Simulation summary

Q: What does HSE06 give for a Mn-on-Al substitution (Mn_Al) in Al₃YN₄ (Cm) (an ordered alloy, on the 2a site with 4 N neighbours at a mean 1.95 Å) (remark: this method missed its lab check on levels)?
A: The emission linewidth at 300 K for electron capture by the 0 charge state is 0.64 eV.

Task: estimate the HSE06 result for interstitial Si in Al7BN8 (Cm) (an ordered alloy) (remark: a lower state may be missing; not converged with the cell's size; this method missed its lab check on levels).
Answer: full width at half maximum of the emission band at 300 K for hole capture at charge +1 0.75 eV

Task: estimate the DD-RSH-CAM result for a Na-on-Mg substitution (Na_Mg) in ZnMgO₂ (Pmc2₁) (an ordered alloy) (remark: this method missed its lab check on levels).
Answer: emission linewidth at 300 K for electron capture by the 0 charge state 0.67 eV

Task: estimate the HSE06 result for a Rh-on-Hf substitution (Rh_Hf) in HfZrO₄ (hafnium zirconate) (P-1) (an ordered alloy).
Answer: emission linewidth at 300 K for electron capture by the 0 charge state 0.61 eV

Q: What does HSE06 give for Br on O's site in tetragonal BaTiO3 (P4mm) (on the 1b site with 2 Ti neighbours at a mean 2.05 Å) (remark: the perfect host is probably unstable at 0 K; this method missed its lab check on levels)?
A: The full width at half maximum of the emission band at 300 K for hole capture at charge 0 is 0.60 eV.

Task: estimate the DD-RSH-CAM result for a Sn-on-P substitution (Sn_P) in AlInP₂ (P-4m2) (remark: this method missed its lab check on levels).
Answer: emission linewidth at 300 K for electron capture by the 0 charge state 0.30 eV

Task: estimate the DD-RSH-CAM result for an Ag-on-Ti substitution (Ag_Ti) in tausonite (strontium titanium trioxide).
Answer: emission linewidth at 300 K for electron capture by the -1 charge state 0.78 eV

Q: What does HSE06 give for a W-on-Al substitution (W_Al) in Al₃InP₄ (P-43m) (an ordered alloy)?
A: The full width at half maximum of the emission band at 300 K for hole capture at charge 0 is 0.25 eV.

Task: estimate the DD-RSH-CAM result for Ru at an interstitial site (Ruᵢ) in AlGa₃P₄ (P-43m) (an ordered alloy) (remark: a lower state may be missing; this method missed its lab check on levels).
Answer: emission linewidth at 300 K for electron capture by the +1 charge state 0.27 eV

Q: What does DD-RSH-CAM give for a Re-on-Al substitution (Re_Al) in rhombohedral lanthanum aluminium oxide (R-3c)?
A: The emission linewidth at 300 K for electron capture by the +2 charge state is 0.77 eV.

Task: estimate the DD-RSH-CAM result for a K-on-Ga substitution (K_Ga) in α-gallium sesquioxide (R-3c).
Answer: emission linewidth at 300 K for electron capture by the -1 charge state 0.82 eV

Q: What does DD-RSH-CAM give for a Gd-on-Al substitution (Gd_Al) in Al₇GaN₈ (Cm) (an ordered alloy, on the 2a site with 4 N neighbours at a mean 1.90 Å)?
A: The emission linewidth at 300 K for electron capture by the +1 charge state is 0.57 eV.